transition-state theory on rev-vdW-DF2//r2SCAN+rVV10 (no better than guessing on published processes) run on Cu(111) (clean) vs. a-HfO2 (6.7 OH nm⁻²), initial uptake of tetrakis(tert-butoxo)hafnium after the inhibitor pyridine (100 Pa; a full layer wherever it stays), precursor at 10 Pa (remark: this method missed its lab check on sticking probabilities; first steps on ideal surfaces, not a film's selectivity; one patch of a glass that a learned potential made; the limits are for a further step that takes 1 s or no time; this approach missed its lab check on selectivity; uptake on Cu(111) is rough) finished: lower bound on the orders of magnitude by which uptake is faster on Cu(111) than on HfO2 at 250 °C = -7.8, lower bound on the orders of magnitude by which uptake is faster on Cu(111) than on HfO2 at 350 °C = -9.4, orders of magnitude by which uptake on Cu(111) is faster than on HfO2 at 250 °C, upper limit = -4.9, orders of magnitude by which uptake on Cu(111) is faster than on HfO2 at 350 °C, upper limit = -5.1